{"formula": "(100)-oriented TiNb3Ga2 surface", "sg": "Cmmm", "case": "10.7 Å slab", "xc": "DFT (r2SCAN)", "E_vac − EF [eV]": 4.01}